Simulation summary

[optB88-vdW//r2SCAN+rVV10] clean (111) surface of copper, reaction [C4H9S]* + MoO2Cl2 → Cl* + [C4H9S]MoO2Cl at a full inhibitor layer of butanethiol (bound by BuSH → C4H9S* + ½ H2; 6.1 per nm²), 1.48 nm² cell (remark: not checked against measurements): ΔE_rxn (separated reactants → separated products) = 0.76 eV
[r2SCAN on r2SCAN+rVV10 geometries] hydroxylated monoclinic HfO2(-111), with 2.3 terminal OH and 2.3 bridging OH per nm², Cl atom (bonded to Zr) of intact adsorbed ZrCl4, coverage 0.76 per nm² (remark: at best metastable, as a reacted form is lower; a bond of the surface opens): Bader effective charge of chlorine in the ground state = -0.61 e, Bader charge on Cl in the core-hole state, including the charge of the hole = 0.08 e, number of electrons gained by the adsorbate on core-hole formation from Bader analysis, which overestimates the charge transfer = 0.26
[r²SCAN] a regular Al-O bond near the interface of amorphous Al2O3 on amorphous InGa3Zn2O8, 1.9 Å into the amorphous Al2O3 from interface 1, total charge 0, reaction: Al-O + H2 → Al-H + H-O (remark: one path at one site in one model; the bonds that change differ from those named; the end is hardly a minimum; not checked against measurements): E_a,rev = 0.03 eV, ΔE = E_final − E_initial = 0.84 eV
[optB88-vdW//rev-vdW-DF2] *MoOF2 → *MoOF + *F over Mo(110) (remark: this method puts whole depositions too far uphill): reaction energy E_rxn, non-interacting separate adsorbates = -0.32 eV
[HISS] a C dangling bond (backed by three Si) near the interface of SiO2 on the polar faces of 4H-SiC (model 3), 1.0 Å into the 4H-SiC from interface 2, the C face, (000-1), of 4H-SiC against SiO2 (remark: one site in one model; the same calculation in HSE06 failed its lab check): disproportionation energy U_eff for 2 D^q → D^(q+1) + D^(q−1), q = 0 = 2.40 eV
[HSE06 at r2SCAN's lattice] beta-trisilicon tetranitride [P63/m], native N interstitial, charge +2, Cs symmetry, local vibrational mode: the only one, mainly a stretch of N-N: harmonic vibrational wavenumber = 2083 cm-1
[r²SCAN] interstitial F at the Σ3 (112)[1-10] symmetric tilt grain boundary in CsCl-type RuAl, most stable interstitial site, one solute atom per 0.87 nm² (remark: not checked against measurements; the host has moments that may be an artifact): E_seg relative to a bulk RuAl interstitial site (negative = bound) = -1.40 eV
[ωB97M-V/SMD//B3LYP-D4 with 12 explicit outer waters] monocation [La(HPO4)(H2O)7]⁺ in water solution, square antiprismatic, singlet, ligand bound by 1 phosphoryl O, protonated at phosphoryl O; ligand, in any protonation state: phosphate: net IAO charge on the outer-sphere waters = 0.31 e
[HSE06 on r2SCAN geometries] InGaZnO4 in a low-density amorphous state at 5.24 g/cm³, interstitial H (charge 0; as H on metal; nearest metals Zn at 1.7 Å, In at 2.2 Å, Zn at 2.5 Å, Ga at 2.8 Å and In at 3.1 Å) (remark: not checked against measurements; a learned potential made the glass; the structure isn't a minimum in HSE06; this form is never the stable one in HSE06): standard deviation σ of the entire In, Ga and H hyperfine pattern in ESR = 21.2 mT, square root of the second central moment of the full EPR spectrum due to In, Ga and H hyperfine interactions without the nucleus contributing most = 15.2 mT, spin PR (fraction of the ~170-atom supercell) = 0.040
[PBEsol ΔSCF on r2SCAN geometries] zinc blende GeSi [F-43m], substitutional Ga on the Si site next to substitutional Sb on the Si site, an ordered alloy, charge 0, atom: Ga with 4 Ge at 2.41 to 2.42 Å, part of the defect (remark: such values missed their lab check, which had only other elements; one k-point can split like atoms by about 0.3 eV): Ga 2p binding energy minus that of gallium substituting for silicon in charge state -1 = 0.28 eV
[rev-vdW-DF2] reaction H2O* + O* → 2 OH* on Mo/Si-terminated tetragonal MoSi2(110) (remark: not checked against measurements): reaction energy E_rxn, non-interacting separate adsorbates = 0.01 eV
[a collision-limit estimate on ωB97M(2)//PBE0-D3(BJ)] gas-phase reaction CoH(CO)4 → Co(CO)4 + H (remark: not checked against measurements; far from the other functionals): log₁₀ of the upper-bound high-pressure-limit rate coefficient in s⁻¹ at 200 °C = -17.3, log₁₀ of the upper-bound high-pressure-limit rate coefficient in s⁻¹ at 300 °C = -11.3, log₁₀ of the upper-bound high-pressure-limit rate coefficient in s⁻¹ at 400 °C = -7.0
[HSE06] tetragonal barium metatitanate, substitutional Al on the Ba site (remark: the perfect host is probably unstable at 0 K): minimum Al–O interatomic distance in charge state +1 = 1.81 Å, distance of the Al atom from the lattice site, charge +1 = 1.42 Å, minimum Al–O interatomic distance in charge state 0 = 1.81 Å, distance of the Al atom from the lattice site, charge 0 = 1.42 Å
[RPBE//r2SCAN+rVV10] Si(100)(2×1)-Br, one Br atop each dimer atom, etch step (*Si)2(*SiBr)SiBr + Br2(g) → (*Si)2SiBr2 + *SiBr2 (Br2 breaking the Si-Si dimer bond), 1.18 nm² cell (remark: not checked against measurements; a ligand bridges two atoms, which the equation doesn't show): energy of the product relative to the separated reactants = 1.81 eV
[PBEsol] 5-atom gold cluster on the (111) surface of platinum, unreacted with the surface (remark: the same calculation in r2SCAN+rVV10 missed its lab check; a larger cell may hold a lower, longer shape): energy of the heaped or upright form less the flat-lying form = 0.44 eV
[B3LYP-D4/C-PCM] intermediate in the aqueous oxidation of the Si-H bond of Si(SiH3)(CH3)(OH)-H (a cluster model of silicon with carbon) by H2O2, 3 further explicit waters, etchant at 1 mol/L, multistep oxidation; at this point: adduct: Si-H bond distance (bond to the leaving group) = 1.491 Å
[rev-vdW-DF2 on r2SCAN+rVV10 geometries] one Fe atom on free-standing pristine monolayer 1T-ZrS2 (remark: not checked against measurements): E_b for penetration through the sheet, from the landing site = 2.58 eV
[transition-state theory on HSE06-D3(BJ)//r2SCAN+rVV10] amorphous SiO2 surface with an OH density of 4.1 nm⁻², MoO2Cl2 adsorbed on a full inhibitor layer of 1,3-diisopropylimidazol-2-ylidene (bound by IiPr + H* → C9H17N2*; 0.7 per nm²), 1.45 nm² cell, gas at 10 Pa (remark: not checked against measurements; one patch of a glass that a learned potential made; the slab has a lower form; with estimated vibrations): lg θ_eq for molecular adsorption at 400 °C, with no reactions considered = -1.9
[r2SCAN+rVV10//rev-vdW-DF2] reaction Ir(Cp)* → Ir(cyclo[CCHCHCHCH])* + H* on Al/Ir-terminated IrAl(110) (remark: the same calculation in rev-vdW-DF2 missed its lab check): E_a from the adsorbed reactant = 1.07 eV
[ωB97M-V//ωB97X-D3(BJ)] gaseous As(SH), name: (sulfanyl)arsenic: ground-state spin multiplicity (2S + 1) = 3
[scalar-relativistic CCSD(T)] pair of neutral Li and In atoms in vacuum, lowest electronic state found, head-on collision, by centre-of-mass energy (remark: not checked against measurements): classical turning point at 1 eV = 1.920 Å, classical turning point at 3 eV = 1.655 Å, classical turning point at 10 eV = 1.314 Å, classical turning point at 30 eV = 1.023 Å, classical turning point at 100 eV = 0.750 Å, classical turning point at 300 eV = 0.519 Å
[CCSD(T)//ωB97X-D3(BJ)] gaseous In(allyl)Me2, name: (allyl)dimethylindium (remark: not checked against measurements): ionisation energy (vertical) = 8.10 eV, adiabatic ionization potential = 7.15 eV, adiabatic EA with rearrangement of the anion = 0.51 eV, vertical detachment energy of the rearranged anion = 1.16 eV
[scalar-relativistic r2SCAN] pair of neutral Ga and Pd atoms in vacuum, lowest electronic state found, classical scattering by the repulsive part of the potential, by centre-of-mass energy (remark: not checked against measurements): diffusion cross-section Q⁽¹⁾ at E = 100 eV = 4.30 Å², diffusion cross-section Q⁽¹⁾ at E = 300 eV = 2.76 Å², diffusion cross-section Q⁽¹⁾ at E = 1000 eV = 1.49 Å², diffusion cross-section Q⁽¹⁾ at E = 3000 eV = 0.805 Å²
[HSE06 on r2SCAN geometries] amorphous InGaZnO_x (In/Ga/Zn molar ratio 1/1/2), O atom (bonded to 2 In and 2 Zn at 1.98 to 2.13 Å), defect-free, quenched sample 2 (remark: such values missed their lab check; a learned potential made the glass; the sign means little, as η is near 1): C_Q(¹⁷O) = 1.82 MHz
[r²SCAN] amorphous gallium zinc oxide with an atomic Ga:Zn ratio of 5:1, O atom (neighbours Ga at 1.87 Å (which has 4 O), Ga at 1.91 Å (4 O), Ga at 1.93 Å (4 O); 1.81 Å from the defect) at an O vacancy (charge +2; the missing O was bonded to 2 Ga and 2 Zn; nearest metals Ga at 2.2 Å, Ga at 2.4 Å, Zn at 2.5 Å, Zn at 2.7 Å and Ga at 3.0 Å) (remark: not checked against measurements; a learned potential made the glass; includes a lasting rearrangement of the glass; without the cell's charged background, about 0.2 eV higher per unit of positive charge; with the core hole its sign may differ): initial-state O 1s core-level shift (CLS) from the mean O binding energy in the defect-free film = 1.73 eV, defect-induced initial-state shift in the O 1s binding energy of the same atom = 1.40 eV
[PW6B95-D3(BJ)//ωB97X-D3(BJ)] the gas-phase ligand exchange Ru(C2H5)Cp(CO)2 + SiH2Cl2 → RuCpCl(CO)2 + SiH2ClCH2CH3 (remark: not checked against measurements): reaction enthalpy ΔH_r (298 K) = -7.6 kJ mol⁻¹
[optB88-vdW//rev-vdW-DF2] Al(CH3)* → Al* + CH3* on Ru(0001) (remark: this method puts whole depositions too far uphill): reaction energy E_rxn, non-interacting separate adsorbates = 0.33 eV
[ωB97M-V//r2SCAN+rVV10] hydroxylated ZrO2 (monoclinic) (-111), 4.5 bridging OH/nm^2, reaction O-Zr(C5H5)(NMe2)2* → O-Zr(C5H5)(NMeCH2)* + HNMe2 (hydrogen transfer between ligands; following O-H* + ZrCp(NMe2)3 → O-Zr(C5H5)(NMe2)2* + HNMe2; the grafted Zr is bonded to two O of the surface), 1.33 nm² cell (remark: not checked against measurements): net reaction energy to the desorbed, separated products = 2.47 eV, ΔE_r at the best site identified, products at infinite separation = 1.97 eV, ΔE_rxn (adsorbed products, before desorption) = 1.78 eV, E_des of the gaseous product = 0.69 eV
[PBE0-D3(BJ) on r2SCAN+rVV10 geometries] silicon-rich hydrogenated amorphous silicon nitride (SiN:H) with 13% H (modelled as Si52N56H16), reaction Si-N + NH3 → Si-NH2 + H-N of one molecule with one Si-N bond, at one 1.75 Å bond picked for a low transition state, with the attacked Si bonded to 3 N and 1 Si, and the leaving N to 1 H and 2 Si at angles of 109° and 123° to the bond (remark: the same calculation in r2SCAN+rVV10 missed its lab check on reaction energies; the glass is a bond-switching model; the attacked bond doesn't fully break): energy change on reaction, starting from the free gas and the gas-free glass (negative when favoured) = -0.49 eV
[LAK on r2SCAN geometries] amorphous InGaZnO_x (In/Ga/Zn molar ratio 2/1/2), O atom (bonded to 3 In; 3.33 Å from the defect) at interstitial H (charge -1; as a hydroxyl; nearest metals Zn at 2.6 Å, In at 2.7 Å, In at 2.7 Å, Zn at 2.9 Å and In at 2.9 Å) (remark: such values missed their lab check; a learned potential made the glass; it may ionize in a larger cell; metals trap two of the electrons, and in HSE06 such forms are almost never as stable as charge +1): C_Q(¹⁷O) = 3.25 MHz
[harmonic transition-state theory on optB88-vdW//rev-vdW-DF2] the reaction AlCl3* → AlCl2* + Cl* on Al-terminated θ-CuAl2(001) (remark: the same calculation in rev-vdW-DF2 missed its lab check on barriers): log10(k_1/s⁻¹), forward step, T = 200 °C = 10.0, log10(k_1/s⁻¹), forward step, T = 300 °C = 10.5, log10(k_1/s⁻¹), forward step, T = 400 °C = 10.8, log10 of the reverse rate constant in s⁻¹ at 300 °C, per site at unit coverages = 10.1, log10 of the probability of reaction per surface impingement from the gas at 300 °C = 0.0
[B3LYP-D4/C-PCM with no outer waters] aqueous [Co(NH3)5(H2O)]²⁺, octahedral, quartet: shortest bond length from Co to ammonia = 2.171 Å, longest bond length from Co to ammonia = 2.192 Å, Co–O distance to the aqua ligand = 2.264 Å